First-principles data

PRh5Ti (P4/mmm) by r2SCAN → ε2^inter(0.5 eV) 59, ε2^inter(0.75 eV) 49, ε2^inter(1 eV) 35, ε2^inter(1.25 eV) 33, ε2^inter(1.5 eV) 25, ε2^inter(2 eV) 25
Ag3AlY (P21/m) by r2SCAN → Y 4d partial density of states at the Fermi level per eV per Y atom 0.79, Ag 4d partial density of states at the Fermi level per eV per Ag atom 0.049, Al 3p partial density of states at the Fermi level per eV per Al atom 0.44
Cd3Na4O8Pa (R-3m) by r2SCAN → D(EF) 0.23 per eV per atom
In2MgSr3 (Cmmm) by r2SCAN → D(EF) 0.64 per eV per atom
Sb5Sr3 (P-1) by r2SCAN+rVV10 → N(EF) including spin-orbit coupling 0.33 per eV per atom
Co3Fe (P4/nmm) by r2SCAN → reflectance at a wavelength of 450 nm 51 %, reflectance at a wavelength of 550 nm 48 %, reflectance at a wavelength of 633 nm 53 %, reflectance at a wavelength of 650 nm 54 %
BiClMnO2 (P21/m) by r2SCAN+U+rVV10 → ΔE_hull 29 meV per atom, volumetric mass density 6.21 g cm⁻³, heat of formation with spin-orbit effects included -1.570 eV atom⁻¹
YMgGa2 (P4/mmm) by r2SCAN → D(EF) 0.28 per eV per atom